{"compound": "Hf10C6As5", "space_group": "P-6m2", "method": "DFT (r2SCAN)", "bulk modulus [GPa]": 181}
{"compound": "ZnBeS2", "space_group": "Pmc21", "method": "r2SCAN+rVV10", "bulk modulus [GPa]": 89}
{"compound": "Mn2CoSn3", "space_group": "Cmmm", "method": "DFT (r2SCAN)", "bulk modulus [GPa]": 63}
{"compound": "triclinic Cs2 Lu1 S8 Si2 Y1", "space_group": "P1", "method": "DFT (r2SCAN)", "bulk modulus [GPa]": 27}